silicon diffusion along the Σ=13 (431)[-111] symmetric tilt boundary of body-centred cubic Mo
functional: RPBE
remark: the same calculation in r2SCAN missed its lab check
E_segr vs the solute in its ground-state site in bulk Mo (<0 = bound): -0.70 eV